DFT results

According to r2SCAN+rVV10, fluoranil in P2<sub>1</sub>/c has a hole effective mass along a of 8.0 m₀ and a hole effective mass along [010] of 9.7 m₀.

At the r2SCAN level, Ca<sub>2</sub>CuZn<sub>3</sub>Ga<sub>4</sub> in P-4m2 shows a λ at the reflectance dip of 520 nm and a reflectance at the dip of 50 %.

At the r2SCAN+rVV10 level, RbAg<sub>2</sub>Cl<sub>3</sub> in Immm shows an E<sub>f</sub> of -1.2 eV/atom.

According to HSE06, C20H10O18Sm2 in P-1 (remark: 4f levels left out) has a calculated E<sub>g</sub>^dir of 3.81 eV.

At the r2SCAN+rVV10 level, Y6Ge2PTe3 in C2/m shows an average Bader volume per Y atom of 16.3 Å3, an average Bader volume per Ge atom of 35.2 Å3, an average Bader volume per P atom of 32.7 Å3 and an average Bader volume per Te atom of 40.2 Å3.

According to r2SCAN, Sc6GaAl in P4/mmm has a B<sub>0</sub> of 66 GPa.

According to r2SCAN, NbMnP<sub>2</sub> in Pnma has a logarithmic volume derivative of the magnetic moment of 1.52 and a modulus of hydrostatic compression of 132 GPa.

According to r2SCAN+rVV10, NpSCl in Pmmn has a net magnetic moment μ of 0.0 μB per atom.

According to r2SCAN+rVV10 shifted to the HSE06 gap, BeSnCl<sub>4</sub> in Pmn2<sub>1</sub> has a lowest photon energy with direct absorption coefficient α<sub>dir</sub> ≥ 1 μm⁻¹ of 4.07 eV, a calculated absorption edge offset above E<sub>g</sub> of 0.12 eV, a lowest photon energy with direct absorption coefficient α<sub>dir</sub> ≥ 10 μm⁻¹ of 4.14 eV, an α at 589 nm (direct transitions only) of 0.00 per μm and an ideal solar cell efficiency η (thickness L = 0.5 μm, direct absorption) of 0.0 %.

At the r2SCAN+U level, Ba<sub>4</sub>Mn<sub>2</sub>PtO<sub>10</sub> in Cmce shows a m<sub>e</sub>* (DOS) of 7.0 m₀, an effective DOS N<sub>c</sub> (T = 300 K) of 4.7e+20 per cm³, an energy of the next same-spin conduction band above the lowest conduction band of 0.00 eV, a hole effective mass m<sub>h</sub>* of 7.1 m₀, a valence-band density-of-states effective mass of 9.9 m₀ and a N<sub>v</sub> at 300 K of 7.8e+20 per cm³.

According to HSE06, TiVO<sub>4</sub> in P2<sub>1</sub>/c has a calculated E<sub>g</sub>^dir of 2.39 eV.

At the r2SCAN level, RbNb<sub>4</sub>O<sub>6</sub> in P4/mmm shows an E<sub>f</sub> of -2.5 eV/atom.

At the r2SCAN level, La<sub>3</sub>Pd<sub>2</sub>Ag<sub>4</sub> in C2/m shows an average Bader volume per La atom of 22.8 Å3, an average Bader volume per Pd atom of 25.2 Å3 and an average Bader volume per Ag atom of 24.0 Å3.

According to r2SCAN, SrMgBe2H8 in P-3 has an electronic band gap at the r2SCAN level without SOC of 4.71 eV.

At the r2SCAN+rVV10 level, C<sub>10</sub>H<sub>18</sub>N<sub>8</sub>O<sub>14</sub>U in P-1 shows a U-site V<sub>zz</sub> of 106 ×10²¹ V/m² and an asymmetry parameter η of the U EFG tensor of 0.13.

According to HSE06, RbLiOs<sub>2</sub>O<sub>8</sub> in C2/m has a largest sphere-integrated Os moment magnitude of 0.30 Bohr magnetons and a largest sphere-integrated O moment magnitude of 0.10 Bohr magnetons.